## vacancy-ordered double perovskite Cs2TcCl6 (Fm-3m)
r2SCAN+rVV10 results
density: 3.65 g/cm³
energy above competing phases: -177 meV/atom
cohesive energy: 3.58 eV/atom

## tetragonal Li1 Np1 Sb2 (P4/nmm)
r2SCAN results
density: 7.96 g/cm³
energy above competing phases: -33 meV/atom
cohesive energy: 3.58 eV/atom
states at Fermi level: 0.18 per eV per atom

## 6H-strontium manganese trioxide
r2SCAN results
density: 5.59 g/cm³
energy above competing phases: 6 meV/atom
cohesive energy: 5.33 eV/atom

## orthorhombic In4 Pt1 Y1 (Cmcm)
r2SCAN results
density: 8.93 g/cm³
energy above competing phases: 39 meV/atom
cohesive energy: 3.83 eV/atom
states at Fermi level: 0.23 per eV per atom

## rhombohedral S3 Sb1 Sc4 (R-3m)
r2SCAN+rVV10 results
density: 4.30 g/cm³
energy above competing phases: 51 meV/atom
cohesive energy: 5.47 eV/atom
states at Fermi level: 0.48 per eV per atom

## rhombohedral Ca1 Sb2 Te4 (R-3m)
vdW-DF3-opt2 results
density: 5.78 g/cm³
energy above competing phases: 37 meV/atom

## monoclinic Al3 Sr2 Zn1 (Cm)
r2SCAN results
density: 3.61 g/cm³
energy above competing phases: 14 meV/atom
cohesive energy: 2.93 eV/atom
states at Fermi level: 0.38 per eV per atom

## monoclinic In3 Li6 Sn1 (P21/m)
r2SCAN results
density: 4.36 g/cm³
energy above competing phases: 40 meV/atom
cohesive energy: 2.35 eV/atom
states at Fermi level: 0.30 per eV per atom

## Sc4Ir2Pt (Fd-3m)
r2SCAN results
density: 9.35 g/cm³
energy above competing phases: 339 meV/atom
cohesive energy: 5.89 eV/atom
states at Fermi level: 0.81 per eV per atom

## Li5PdZn (R3m)
r2SCAN results
density: 3.21 g/cm³
energy above competing phases: 33 meV/atom
cohesive energy: 2.13 eV/atom
states at Fermi level: 0.36 per eV per atom

## tetragonal Rh1 Si1 Zr4 (I422)
r2SCAN results
density: 7.04 g/cm³
energy above competing phases: 28 meV/atom
cohesive energy: 6.16 eV/atom
states at Fermi level: 0.74 per eV per atom

## spinel zinc gallium oxide
r2SCAN results
density: 6.18 g/cm³
energy above competing phases: -54 meV/atom
cohesive energy: 4.66 eV/atom
measured: density = 6.1544 g/cm³